Computed values

Compound & Space group & Theory & Magnetic moment [μB/atom] \\
\hline
LiMnP & Imma & r2SCAN+rVV10 & 0.0 \\